First-principles data

When Cu2SiTeS2 (space group Cc) is calculated with HSE, the ΔEf is -0.37 eV atom⁻¹.
When RbPSe3 (space group Immm) is calculated with MACE-MPA-0 (machine-learned potential), the ΔEf is -0.55 eV atom⁻¹.
We ran SevenNet-l3i5 (machine-learned potential) on La2Fe2Al2C (space group C2/m) and found that its ΔEf is -0.43 eV atom⁻¹.
When Na2CuAsTe4 (space group I-42m) is calculated with r²SCAN, the ΔEf is -0.30 eV atom⁻¹.